Computed values

Within r2SCAN+rVV10, C$_{10}$H$_{9}$F$_{2}$N$_{3}$O [P$\bar{1}$] is found to have an enthalpy of formation of -0.29 eV atom⁻¹.